Computed values

MgTaF6 (space group P-1)
functional: r2SCAN meta-GGA
Bader volume averaged over Mg sites: 4.5 Å^3
Bader volume averaged over Ta sites: 11.3 Å^3
Bader volume averaged over F sites: 15.5 Å^3

KMoO8P2 (space group P2_1/c, no. 14)
functional: r²SCAN+U
⟨q_Bader⟩(K): 0.91 e
⟨q_Bader⟩(Mo): 2.73 e
⟨q_Bader⟩(P): 3.89 e
⟨q_Bader⟩(O): -1.43 e

Y6PtTe3S2 (space group C2/m)
functional: HSE06 hybrid DFT
calculated energy band gap: 0.00 eV

Sm-type Gd
functional: r2SCAN meta-GGA
ρ × λ (worst axis): 72.0 ×10⁻¹⁶ Ω m²